{"compound": "Ag2Cs3Cl3Br2(100) slab", "space_group": "No. 139", "system": "5.1 Å thick film", "method": "DFT (PBEsol)", "surface energy γ [J/m2]": 0.1}
{"compound": "ZnBeS2(110) slab", "space_group": "No. 122", "system": "7.2 Å thick film", "method": "r²SCAN+D3(BJ)", "ionization potential (IP) [eV]": 6.6}
{"compound": "SrBi2HfS5O", "space_group": "P1", "method": "AM05", "remark": "doubtful: it includes the strain energy of another functional's geometry", "energy relative to the composition-weighted average of SrBi2HfO6 and SrBi2HfS6 in their R3 forms [meV per atom]": -0.750}
{"compound": "Mo2WS3Te3", "space_group": "No. 8", "method": "HSE06+D3(BJ)", "remark": "doubtful: it includes the strain energy of another functional's geometry", "formation energy [eV atom⁻¹]": -0.6}
{"compound": "Sc6In2O", "space_group": "Fm-3m", "method": "r2SCAN meta-GGA", "cell parameter a [Å]": 8.975}
{"compound": "BiCuBa", "space_group": "No. 187", "system": "Cd replacing Cu, 1 out of 8", "method": "r2SCAN meta-GGA", "DOS near E_F (about ±0.4 eV) [states/eV per atom]": 0.354}
{"compound": "ScCoC2", "space_group": "P4/nmm", "system": "(100) surface, 11.6 Å film", "method": "r2SCAN meta-GGA", "nearest-neighbor distance averaged over all atoms [Å]": 1.744, "extent of the slab's atomic coordinates along the surface normal [Å]": 10.07, "shortest interatomic contact [Å]": 1.335}
{"compound": "NiRhLaSi2(100) slab", "space_group": "No. 119", "system": "4.1 Å thick film", "method": "PBEsol+DMFT", "largest screened d-shell local moment in the paramagnetic phase [μB]": 0.059, "max. d-shell μ_inst [μB]": 1.162, "effective mass enhancement": 1.067}